Calculated properties

KH2PO3Te (Cm); r²SCAN; mean first-shell distance at the Te site 2.370 Å
Mn4CuC2As (P-6m2); r²SCAN; formation energy -0.02 eV per atom